First-principles data

## cluster of 2 Nb atoms on the bare TaC(100) surface, lowest-energy structure found, unreacted with the surface
GGA-PBEsol results
remark: the same calculation in r2SCAN+rVV10 missed its lab check; the program warned about an electronic state
binding energy per atom against free atoms (positive if bound): 6.21 eV

## InGaZnO4 quenched into the amorphous state at 3 K ps⁻¹, O atom (neighbours Zn at 1.87 Å (which has 4 O), Ga at 1.93 Å (5 O), In at 2.09 Å (5 O)), pristine, quenched model 5, 1 eV broadening, energies calibrated against the measured ZnO peak
r²SCAN with a full core hole results
remark: such values missed their lab check; a learned potential made the glass
onset of the O K-edge absorption (where the cross-section reaches 0.25 Mb): 531.28 eV
centroid of the O K-edge absorption (over 528 to 548 eV): 538.87 eV
peak energy of the O K-edge absorption (1st of 4 peaks): 534.7 eV
peak energy of the O K-edge absorption (2nd of 4 peaks): 539.7 eV
peak energy of the O K-edge absorption (3rd of 4 peaks): 544.1 eV
peak energy of the O K-edge absorption (4th of 4 peaks): 546.3 eV

## bare Al(111) surface, ordered monolayer of the carboxylic acid C7H5F9O2 (R-COOH → RCOO* + ½ H2, R = 1H,1H,2H,2H-perfluorohexyl), 2.9 molecules per square nanometre, with 1 in the computational cell
r²SCAN+rVV10 on rev-vdW-DF2 geometries results
remark: not checked against measurements
work function of the uncoated surface: 4.14 eV

## silicon, N_Si–S_Si complex, μ_tot(q = +1) = 0 μB, μ_tot(q = 0) = 1 μB
HISS results
remark: depends on the cell's size
mass-weighted displacement ΔQ between the charge states (+1/0): 0.42 amu^½ Å
largest displacement of an atom between the charge states (+1/0): 0.02 Å

## RP-structured Sr4Zr3O10, -2% biaxially strained (001) film, P21/c structure, axes as in the high-symmetry RP parent cell, a ≤ b
r²SCAN+rVV10 results
remark: not checked against measurements; the Ruddlesden-Popper cell can't hold tilts that may lower it
lattice constant a: 4.025 Å
lattice constant b: 4.025 Å
lattice constant c: 29.670 Å
volume per formula unit: 240.29 Å³
mean bond angle at the anions that join octahedra: 155.5 degrees
largest deviation of a cell angle from 90°: 0.2 degrees

## interstitial O near the SiO2/Si0.75Ge0.25(001) interface, with the Si0.75Ge0.25 strained to Si, 0.1-Å depth in Si0.75Ge0.25 relative to interface 1, 2 Si first neighbours at q = 0 versus 2 at q = -2
HSE results
remark: one site in one model; its rebonding leaves an atom further out short of a bond; this method missed its lab check
isotropic Si-29 hyperfine coupling of the atom with the most spin (charge state -1): -316.4 MHz

## hexagonal SiC (4H, P6₃mc) containing 7.6×10²⁰ O atoms/cm³ in place of 1.56% of the Si atoms, periodic array of neutral dopants, hexagonal site beside 4 C, at the undoped r2SCAN lattice, site symmetry m, no SOC
HSE06 on r²SCAN geometries results
remark: not checked against measurements; another form is close in energy, and other methods may prefer it
shift on doping of the lowest level into which the conduction band edge splits (minority spin): -0.009 eV
spectral weight of the lowest level into which the conduction band edge splits (minority spin): 26 %
shift on doping of the second-lowest level into which the conduction band edge splits (minority spin): 0.074 eV
spectral weight of the second-lowest level into which the conduction band edge splits (minority spin): 52 %

## the gas-phase oxidative addition Ir(acac)(CO)2 + GeH4 → IrH(GeH3)(acac)(CO)2, acac: acetylacetonate
ωB97X-D3(BJ) results
activation entropy at 298 K and 1 bar (from separated reactants, singlet path): -142.3 J/(mol K)
zero-point contribution to the activation enthalpy (from separated reactants, singlet path): 1.8 kJ/mol

## (100)-oriented molybdenum with 1.3 × 10¹⁴ fluorine atoms/cm² added to its bare surface, recoil ejection of F from the surface, PKA: outermost F with 2 F–Mo bonds to the surface, direction: outward normal, cell: 0.79 nm², temperature: 0 K
r²SCAN molecular dynamics results
remark: this method missed its lab check on differences between elements' cohesive energies; the fragment may still share charge with the slab where its flight was stopped; from the kinematics of one elastic head-on hit from behind, so not a sputtering threshold
minimum He ion energy to give the threshold recoil: 9.77 eV
minimum Ne ion energy to give the threshold recoil: 5.62 eV
minimum Ar ion energy to give the threshold recoil: 6.43 eV
minimum Kr ion energy to give the threshold recoil: 9.33 eV
minimum Xe ion energy to give the threshold recoil: 12.7 eV
minimum electron energy to give the threshold recoil: 46.5 keV

## Al diffusion along the coincidence interface of Cu(111) with W(110), matched at 10:8 surface cells, rotated by 5.3°, W strained by -0.3% and -2.3%
r²SCAN results
remark: this method missed its lab check; an idealized interface
energy of the substitutional Al above the most stable state of Al there: 0.00 eV
energy of the pair of substitutional Al and a vacancy on Cu sites above the most stable state of Al there: 0.86 eV

## bare Pt(111), Cl atom (bonded to 3 Pt of the surface) of reacted Si2Cl6 (split into Cl3Si (on Pt), Cl2Si (on Pt) and Cl (on Pt)), coverage 0.94 per nm²
RPBE ΔSCF on r²SCAN+rVV10 geometries results
remark: its lab check passed, but had no case like this; other products may be lower
core-level Cl 2p3/2 binding energy (from the Fermi level, calibrated to one measured line): 198.41 eV

## Zr substituted for a single top-layer atom at the (111) face of ferromagnetic Ni
BEEF-vdW on rescaled rev-vdW-DF2 geometries results
remark: the same calculation in rev-vdW-DF2 missed its lab check on pure metals
substitution energy (Zr taken from solid Zr, Ni returned to ferromagnetic solid Ni): -1.38 eV
segregation energy (from the like site 4.0 Å deep, negative if this site is favored): -0.51 eV

## short-circuited Mo(110)/HfO2(001)/Mo(110) capacitor with a polar Pca2_1 film, 8 cation planes thick, bcc Mo strained to fit the film, abrupt single-domain model, polarization counted from cubic fluorite, with 1/2 O removed and 1/2 N added for each outermost cation at its top interface, polarized away from the top interface
LDA on r²SCAN+rVV10 geometries results
remark: not checked against measurements; includes any change in the interface's reconstruction
energy change from the stoichiometric interface (relative to O2 and N2 at 0 K, uncorrected): 2.04 eV per O replaced

## polar Pca2₁ HfO2 with cation-site fractions of 3.12% Ba and 3.12% Mo, mechanically free, single Hf30BaMoO64 SQS, monodomain, long axis as 1, polarization as 3, sign of P taken from the fluorite reference
GGA-PBEsol results
remark: not checked against measurements; functionals disagree widely
piezoelectric constant d33,f of a clamped film (along c): -4.60 pm/V

## indium phosphide, N_P–P_In complex, most favourable atomic arrangement for each defect charge
HSE results
remark: the pair may not be bound
change in formation energy at a hydrostatic volume change of -1.5% (charge +2, Fermi level at the valence band top): -189 meV
change in formation energy at a hydrostatic volume change of +1.5% (charge +2, Fermi level at the valence band top): 172 meV
change in formation energy at -2% biaxial strain in the (001) plane in the most favourable orientation (charge +2, Fermi level at the valence band top): -150 meV
change in formation energy at +2% biaxial strain in the (001) plane in the most favourable orientation (charge +2, Fermi level at the valence band top): 359 meV
change in formation energy at -1% strain under uniaxial stress along [110] in the most favourable orientation (charge +2, Fermi level at the valence band top): 10 meV
change in formation energy at +1% strain under uniaxial stress along [110] in the most favourable orientation (charge +2, Fermi level at the valence band top): 58 meV

## decomposition of SiHCl3* to SiCl3* + H* over silicon-terminated NbSi2(10-12) with preadsorbed fluorine (16.3 atoms/nm²), simulation cell of 1.53 nm² in the surface plane
harmonic transition-state theory on r²SCAN+rVV10//rev-vdW-DF2 results
remark: the same calculation in rev-vdW-DF2 missed its lab check on clean surfaces' barriers; the layer has a lower arrangement that the search missed; the barrier may be too high, as the path starts above the reactants' lowest state; the surface itself rearranges; the layer rearranges into a higher form than its reference, and a lower one may exist; may include a further rebuilding of the surface; may be too fast, as any rise to the separated fragments isn't counted
log10 of the reaction probability per collision from the gas (300 °C, if the layer doesn't block it): -31.7